Simulation summary

- an interstitial H2 molecule in amorphous InGaZnO4 (cooled at 270 K/ps), mean over sites beside voids: HSE06 (relaxed in HSE06) (remark: a learned potential made the glass; not checked against measurements) lowest single-hop diffusion barrier for H₂ (q = 0) 0.68 eV, lowest one-step dissociation barrier of H₂ to M–H and O–H (charge 0) 0.49 eV